Q: What does DFT-PBEsol give for As substituting for S (next to 1 Cr, 2 Ga and 1 Mg) in MgCrGaS4 in Imma (1 in 16)?
A: The substitution energy is 2.25 eV.

Q: What does hybrid DFT (HSE06) give for an As(Au) center in Nb3Au2 in I4/mmm, no. 139 (1-in-10 replacement)?
A: The substitution energy is -0.14 eV.

Task: estimate the hybrid DFT (HSE06) result for an Au(Be) center in Be3ZnTe4 in P-43m, no. 215 (1-in-12 replacement) (remark: doubtful: it includes the strain energy of another functional's geometry).
Answer: substitution energy 1.59 eV

Task: estimate the r2SCAN+SOC result for an Al(Sn) center in Ti2ZnSn in P4/mmm, no. 123 (1-in-8 replacement).
Answer: substitution energy -0.11 eV

Task: estimate the PET-OMat-S+D3(BJ) (machine-learned potential) result for a Mo(Ru) center in TiSi2-type RuAl2 (1-in-8 replacement).
Answer: substitution energy 1.58 eV

Q: What does BEEF-vdW give for As substituting for S (site 4 of 4) in VSn3S4Te4 in P3m1 (1 in 12) (remark: doubtful: it includes the strain energy of another functional's geometry)?
A: The substitution energy is 1.47 eV.

Task: estimate the DFT-PBEsol result for an Al(Ir) center in L10 VIr in P4/mmm, no. 123 (1-in-16 replacement).
Answer: substitution energy 0.00 eV

Task: estimate the rVV10 result for a La(V) center in 1T-VSe2 (1-in-9 replacement).
Answer: substitution energy -0.88 eV

Q: What does rVV10 give for a Pt(S) center (site 1 of 3) in TiS3 in P21/m, no. 11 (1-in-24 replacement)?
A: The substitution energy is 1.16 eV.

Task: estimate the optB86b-vdW result for Hf substituting for Ca in CaAu2Al in P63/mmc (1 in 8) (remark: doubtful: it includes the strain energy of another functional's geometry).
Answer: substitution energy 0.79 eV

Q: What does PET-MAD-S 1.6 (machine-learned potential) give for a Br(Se) center (site 1 of 4) in 4Ha-TaSe2 (1-in-24 replacement) (remark: doubtful: it includes the strain energy of another functional's geometry)?
A: The substitution energy is -0.39 eV.

Task: estimate the rev-vdW-DF2 result for a Bi(Sb) center in Ga4GeSb2Te in I-42m, no. 121 (1-in-10 replacement) (remark: doubtful: it includes the strain energy of another functional's geometry).
Answer: substitution energy 0.41 eV

Q: What does hybrid DFT (HSE06) give for S substituting for O (next to 2 Ge and 1 Si) in GeSiO4 in Cmmm (1 in 32)?
A: The substitution energy is 6.53 eV.

Task: estimate the PET-OMat-S (machine-learned potential) result for a Ta(W) center in WMo2Cr in P4mm, no. 99 (1-in-8 replacement).
Answer: substitution energy -0.46 eV

Task: estimate the PET-OMAD-S+D3(BJ) (machine-learned potential) result for a Pb(Si) center (site 4 of 6) in Sn2Ge2Si3 in Cm, no. 8 (1-in-18 replacement).
Answer: substitution energy 0.62 eV

Q: What does hybrid DFT (HSE06) give for a Zn(Ga) center in Cu2Ga2SeTe3 in C2, no. 5 (1-in-8 replacement)?
A: The substitution energy is 0.46 eV.

Task: estimate the MACE-MPA-0 (machine-learned potential) result for a Pt(Si) center in A15 Mo3Si in Pm-3n, no. 223 (1-in-8 replacement).
Answer: substitution energy 0.90 eV

Task: estimate the r2SCAN+D3(BJ) result for a Rh(Lu) center in LuTaO4 in P2/c, no. 13 (1-in-4 replacement).
Answer: substitution energy 8.86 eV

Q: What does r2SCAN+rVV10 give for a Zn(Mn) center in CrMnPd6 in P4/mmm, no. 123 (1-in-4 replacement)?
A: The substitution energy is 0.11 eV.

Q: What does vdW-DF-cx give for Al substituting for Ge in Mg2Cu3Ge in R-3m (1 in 4) (remark: doubtful: it includes the strain energy of another functional's geometry)?
A: The substitution energy is -0.44 eV.

Q: What does DFT-PBEsol give for a Hf(Sn) center in Sr2SnO4 in Cmce, no. 64 (1-in-4 replacement)?
A: The substitution energy is -5.38 eV.

Task: estimate the rSCAN result for a Rh(In) center in wolframite-type InVO4 in P2/c, no. 13 (1-in-4 replacement) (remark: doubtful: it includes the strain energy of another functional's geometry).
Answer: substitution energy 2.71 eV

Q: What does r2SCAN+D3(BJ) give for a Ti(W) center in SrWO4 in C2/c, no. 15 (1-in-4 replacement) (remark: doubtful: it includes the strain energy of another functional's geometry)?
A: The substitution energy is 3.07 eV.

Task: estimate the PET-OMat-S (machine-learned potential) result for a P(Se) center in Cu2CdSnS2Se2 in Fmm2, no. 42 (1-in-8 replacement).
Answer: substitution energy 0.84 eV

Task: estimate the rMS-RPBEl result for Sr substituting for Ta in Ta2N in P-31m (1 in 18) (remark: doubtful: it includes the strain energy of another functional's geometry).
Answer: substitution energy 3.81 eV

Q: What does SevenNet-l3i5 (machine-learned potential) give for a Zn(Sn) center in TiRuIrSn in I-4m2, no. 119 (1-in-8 replacement)?
A: The substitution energy is -0.64 eV.

Q: What does DFT (r2SCAN) give for a Sb(Ge) center (site 1 of 3) in La2Cu3MnGe4 in C222, no. 21 (1-in-12 replacement)?
A: The substitution energy is 0.23 eV.

Task: estimate the r2SCAN+rVV10 result for a Cu(Pt) center in a sheet of PtPdTe3S (1-in-4 replacement).
Answer: substitution energy 1.30 eV

Task: estimate the DFT (r2SCAN) result for a S(O) center in cubic inverse perovskite Ca3GeO (1-in-8 replacement).
Answer: substitution energy 3.73 eV

Q: What does DFT-PBEsol give for a S(C) center (site 6 of 6) in Ge3Si5C6 in P1, no. 1 (1-in-12 replacement)?
A: The substitution energy is 1.66 eV.

Task: estimate the rVV10 result for a B(Ge) center in orthorhombic CuGeO3 in Pmma, no. 51 (1-in-8 replacement) (remark: not the ground state).
Answer: substitution energy -0.86 eV

Q: What does TM give for a S(Se) center (site 4 of 6) in MgCd3Zn2Se6 in Cm, no. 8 (1-in-18 replacement) (remark: doubtful: it includes the strain energy of another functional's geometry)?
A: The substitution energy is -0.32 eV.